First-principles data

We ran rev-vdW-DF2 on *N(CH3)3 → *CH3N(CH2)CH3 + *H over Cu(111) and found that its C-H bond length in the transition state (breaking bond) is 2.06 Å, its rigid-slab imaginary frequency at the first-order saddle point, given as a positive number is 49 cm-1, its net Bader charge of the adsorbate at the transition state is 0.19 e and its ΔE_ZPE‡ for the forward reaction is -0.19 eV.

We ran ωB97M-V//ωB97X-D3(BJ) on the gas-phase dissociation NiCl2(cod) → NiCl(cod) + Cl (cod: 1,5-cyclooctadiene) (remark: not checked against measurements; the double hybrid and the other functionals disagree) and found that its bond cleavage energy at 0 K is 2.75 eV.

We ran RPBE//rev-vdW-DF2 on the reaction H2* + O* → OH* + H* on Mo/N-terminated β-Mo2N(001) (remark: not checked against measurements) and found that its reaction energy for separately adsorbed reactants and products is -0.04 eV.

We ran optB88-vdW//r2SCAN+rVV10 on the reaction HfCp(NMe2)3 → C11H22HfN3* + H* (by C-H scission; HfCp(NMe2)3 = (cyclopentadienyl)tris(dimethylamido)hafnium) at a full inhibitor layer of butanethiol (bound by BuSH → C4H9* + S* + ½ H2; 2.7 per nm²), less one molecule per cell, on bare (110) face of tungsten (surface cell area 1.48 nm²) (remark: not checked against measurements) and found that its reaction energy with the products still adsorbed, referenced to the separated reactants is -1.86 eV.

When gaseous GeMe3I (name: iodotrimethylgermane) is calculated with B2GP-PLYP-D3(BJ)//ωB97X-D3(BJ) (remark: not checked against measurements; probably a little low, as the bonds to iodine come out too short), the VDE of the anion (dissociated into weakly bound fragments) is 3.30 eV.

We ran ωB97M-V//ωB97X-D3(BJ) on dissociative electron ionisation of an isolated IrCl4 molecule into IrCl3⁺, atomic chlorine and 2 outgoing electrons (remark: not checked against measurements; a ground state's spin is unsure) and found that its 0 K thermochemical limit for the reaction is 11.67 eV.

When a Cl atom (bonded to Si; one of 2 alike) of intact adsorbed SiCl4 on bare RuAl(110) (coverage 1.00 per nm²) is calculated with PBEsol ΔSCF on r2SCAN+rVV10 geometries (remark: not checked against measurements; at best metastable, as a reacted form is lower; a charge-transfer final state, so the main line may lie higher), the Cl 2p3/2 XPS chemical shift referenced to Cl bonded to Si in the free SiCl4 molecule after addition of the adsorbate-free surface's work function is -1.26 eV.

We ran DFT-r2SCAN on platinum dialuminide (space group #225) (cubic fluorite phase, [110] tensile loading, zero lateral and shear stresses) (remark: past the first instability in r2SCAN) and found that its lowest vibrational frequency of a small supercell strained 20% in tension (rigid translations removed, imaginary shown as negative) is -1.80 THz.